| crystal | symmetry | system | functional | remark | E_vac − E_VBM [eV] |
|---|---|---|---|---|---|
| wurtzite-derived magnesium germanium nitride (100) surface | - | - | DFT-PBEsol | - | 4.89 |
| BeCdGe2As4 | I-4 | (100) surface | r2SCAN+rVV10 | - | 5.04 |
| Cd4TeSe3 | R3m | (11-20) surface | r2SCAN+rVV10 | - | 5.76 |
| CsErCdTe3 (010) surface | Cmcm, No. 63 | - | r2SCAN+rVV10 | 4f levels left out | 2.80 |
| tetraindium triselenide (010) surface | Pnnm, No. 58 | - | DFT-PBEsol | - | 4.92 |
| AgIn2SbTe2 | I-4m2 | (001) surface | r2SCAN+rVV10 | - | 5.06 |
| SrCaYBiO6 (001) surface | P21, No. 4 | - | DFT-r2SCAN | - | 4.45 |
| Na3CuO2 (112) surface | Ibam, No. 72 | - | DFT-r2SCAN | - | 2.45 |
| AgZn2AlS4 (102) surface | I-42m, No. 121 | - | DFT-r2SCAN | - | 6.07 |
| Ag2HgSiTe4 (001) surface | I-42m, No. 121 | - | r2SCAN+rVV10 | - | 4.92 |
| zinc blende aluminum phosphide (110) surface | F-43m, No. 216 | - | DFT-r2SCAN | - | 5.96 |
| Rb4HfO4 (101) surface | P-1, No. 2 | - | DFT-r2SCAN | - | 3.01 |